Computed values

Q: What does r2SCAN give for a Ca substitutional on Sr ($\mathrm{Ca_{Sr}}$) in SrPtAs in I4$_1$md (1 out of 10)?
A: The ΔE$_{sub}$ is 0.10 eV.